Simulation summary

According to HSE06, AlAuSc₂ in P4/mmm has a bulk modulus of 93 GPa.

According to LAK, PtCo₂W in I4/mmm (under an applied pressure of 5 GPa) has a net spin moment of 0.00 μB/atom.

At the rev-vdW-DF2 level, HfS₂ in P6₃/mmc shows a median optical transition energy of 4.452 eV.

According to HSE06, Ga₂Au₂Sr in P4/nmm (under an applied pressure of 3 GPa) has an atomic volume of 20.9 A^3/atom.